First-principles data

compound	theory	remark	static dielectric constant
amorphous Si88B12 oxynitride with 85% N	r²SCAN	a learned potential made the glass	7.495
amorphous As30Se70	r²SCAN	a learned potential made the glass	9.502
a-SiAlON (36.1 at.% Si, 4.5 at.% Al, 20.2 at.% O and 39.2 at.% N)	r²SCAN	a learned potential made the glass	7.242
amorphous titanium silicon lanthanum oxide (Si/(Ti+Si+La) = 0.3, La/(Ti+Si+La) = 0.18)	r²SCAN	a learned potential made the glass	18.097
amorphous Zr66Mg24Hf10 oxide	r²SCAN	a learned potential made the glass	23.313
a-Ge–As–Se (27 at.% Ge, 39 at.% As and 34 at.% Se)	r²SCAN	a learned potential made the glass	15.748
amorphous aluminum phosphorus silicon oxide (P/(Al+P+Si) = 0.25, Si/(Al+P+Si) = 0.14)	r²SCAN	a learned potential made the glass	5.653
amorphous tantalum zirconium hafnium oxide (Zr/(Ta+Zr+Hf) = 0.32, Hf/(Ta+Zr+Hf) = 0.29)	r²SCAN	a learned potential made the glass	19.669
a-Ge–As–Te–Se (28 at.% Ge, 27 at.% As, 20 at.% Te and 25 at.% Se)	r²SCAN	a learned potential made the glass	16.577
amorphous boron aluminum barium oxide (Al/(B+Al+Ba) = 0.24, Ba/(B+Al+Ba) = 0.1)	r²SCAN	a learned potential made the glass	5.930
amorphous aluminum phosphorus germanium oxide (P/(Al+P+Ge) = 0.18, Ge/(Al+P+Ge) = 0.07)	r²SCAN	a learned potential made the glass	7.262
a-Ge–Sb–Se (25 at.% Ge, 16 at.% Sb and 59 at.% Se)	r²SCAN	a learned potential made the glass	15.315
amorphous Nb40Ta30Ti30 oxide	r²SCAN	a learned potential made the glass	23.767
amorphous tantalum yttrium hafnium oxide (Y/(Ta+Y+Hf) = 0.37, Hf/(Ta+Y+Hf) = 0.05)	r²SCAN	a learned potential made the glass	17.585
a-AlSiON (31.4 at.% Al, 11.6 at.% Si, 30.2 at.% O and 26.8 at.% N)	r²SCAN	a learned potential made the glass	9.807
amorphous tantalum lanthanum niobium oxide (La/(Ta+La+Nb) = 0.34, Nb/(Ta+La+Nb) = 0.15)	r²SCAN	a learned potential made the glass	21.360
amorphous Sn65In20W15 oxide	r²SCAN	a learned potential made the glass	14.319
a-HfZrON (25.3 at.% Hf, 13 at.% Zr, 31.4 at.% O and 30.2 at.% N)	r²SCAN	a learned potential made the glass	25.876
a-Ge–Sb–Te (38 at.% Ge, 15 at.% Sb and 47 at.% Te)	r²SCAN	a learned potential made the glass	35.397
amorphous tin zinc indium gallium oxide (Zn/(Sn+Zn+In+Ga) = 0.3, In/(Sn+Zn+In+Ga) = 0.26, Ga/(Sn+Zn+In+Ga) = 0.13)	r²SCAN	a learned potential made the glass	15.375
amorphous aluminum hafnium zirconium oxide (Hf/(Al+Hf+Zr) = 0.3, Zr/(Al+Hf+Zr) = 0.09)	r²SCAN	a learned potential made the glass	13.012
a-ZrHfON (27.6 at.% Zr, 8.3 at.% Hf, 48.7 at.% O and 15.4 at.% N)	r²SCAN	a learned potential made the glass	27.134
a-SiSrON (35.9 at.% Si, 6.8 at.% Sr, 14.9 at.% O and 42.4 at.% N)	r²SCAN	a learned potential made the glass	9.095
a-AlHfON (19 at.% Al, 19 at.% Hf, 53.4 at.% O and 8.7 at.% N)	r²SCAN	a learned potential made the glass	14.849
amorphous silicon aluminum phosphorus oxide (Al/(Si+Al+P) = 0.3, P/(Si+Al+P) = 0.14)	r²SCAN	a learned potential made the glass	4.414
a-As–P–Te–Se (18 at.% As, 9 at.% P, 21 at.% Te and 52 at.% Se)	r²SCAN	a learned potential made the glass	14.362
a-In–Ge–Sb–Te (12 at.% In, 11 at.% Ge, 18 at.% Sb and 59 at.% Te)	r²SCAN	a learned potential made the glass	40.572
amorphous Zr39Hf31La30 oxide	r²SCAN	a learned potential made the glass	26.349
amorphous Hf74Mg26 oxide	r²SCAN	a learned potential made the glass	17.304
a-SiN (atomic ratio Si:N = 57:43, 2.342 g/cc)	r²SCAN	a learned potential made the glass	10.119
amorphous Sn79Zn21 oxide	r²SCAN	a learned potential made the glass	13.714
amorphous tin zinc zirconium indium oxide (Zn/(Sn+Zn+Zr+In) = 0.31, Zr/(Sn+Zn+Zr+In) = 0.08, In/(Sn+Zn+Zr+In) = 0.07)	r²SCAN	a learned potential made the glass	15.945